Computed values

According to AM05, tetragonal Na3Hg2In3Te8 [P-4, tetragonal] (remark: doubtful: it includes the strain energy of another functional's geometry) has an energy of formation of -0.5 eV per atom.

According to SCAN+rVV10, rhombohedral HfSiC2 [R3m, rhombohedral] has an energy of formation of -0.1 eV per atom.

According to r2SCAN, trigonal InAlPSb [P3m1, trigonal] has an energy of formation of -0.3 eV per atom.

According to LDA, Ir6SiGe [I-42m] (remark: doubtful: it includes the strain energy of another functional's geometry) has an energy of formation of -0.2 eV per atom.

According to r²SCAN+rVV10, Zr4PtCu [I422] has an energy of formation of -0.5 eV per atom.

At the LDA level, tetragonal Ca2IrH5 [I4mm, tetragonal] shows an energy of formation of -0.9 eV per atom.

According to r2SCAN, triclinic Nb3Mo2WRu3Ni3 [P-1, triclinic] has an energy of formation of -0.1 eV per atom.

At the PET-OMat-S (machine-learned potential) level, LaSc2Zn [P4mm] shows an energy of formation of -0.1 eV per atom.

At the MACE-MPA-0 (machine-learned potential) level, tetragonal Pt3CuAl2 [P4/mmm, tetragonal] shows an energy of formation of -0.8 eV per atom.

At the SCAN+rVV10 level, Mg2HfZrRh4 [P4/mmm] (remark: doubtful: it includes the strain energy of another functional's geometry) shows an energy of formation of -1.0 eV per atom.

At the r2SCAN level, tetragonal ordered Ba0.25Ca0.75Te [P4/mmm, tetragonal] shows an energy of formation of -1.9 eV per atom.

According to SevenNet-l3i5 (machine-learned potential), trigonal MgLaPd2Ge2 [P-3m1, trigonal] has an energy of formation of -0.8 eV per atom.

At the LDA level, orthorhombic ordered NbAs0.25P0.75 [Pmm2, orthorhombic] (remark: doubtful: it includes the strain energy of another functional's geometry) shows an energy of formation of -1.0 eV per atom.

At the PBEsol level, tetragonal Rb2SeF4Br2 [I4/mmm, tetragonal] shows an energy of formation of -1.9 eV per atom.

At the SevenNet-l3i5 (machine-learned potential) level, tetragonal HgZnSi2Bi4 [I-4, tetragonal] shows an energy of formation of 0.3 eV per atom.

At the PET-MAD-S 1.6+D3(BJ) (machine-learned potential) level, trigonal Ga9NAs8 [P31m, trigonal] shows an energy of formation of -0.4 eV per atom.

At the PBEsol level, La2PtAl [Amm2] shows an energy of formation of -0.7 eV per atom.

According to LDA, tetragonal Mg2Pb2SeTe3 [P-4m2, tetragonal] has an energy of formation of -0.5 eV per atom.

At the PBEsol level, triclinic CoAgGaSe2S [P1, triclinic] (remark: not the ground state) shows an energy of formation of -0.3 eV per atom.

At the r2SCAN level, monoclinic Sr2Ge4Sb3As [Cm, monoclinic] shows an energy of formation of -0.3 eV per atom.

According to HSE06, trigonal CaCu2As2 [P-3m1, trigonal] (remark: doubtful: it includes the strain energy of another functional's geometry) has an energy of formation of -0.4 eV per atom.

According to r2SCAN, monoclinic InAl3As2SbP [Pm, monoclinic] has an energy of formation of -0.5 eV per atom.

According to HSE06, Pt4TiGa3Ge4 [P-43m] has an energy of formation of -0.6 eV per atom.

At the vdW-DF3-opt1 level, rhombohedral InBPSb [R3m, rhombohedral] shows an energy of formation of 0.1 eV per atom.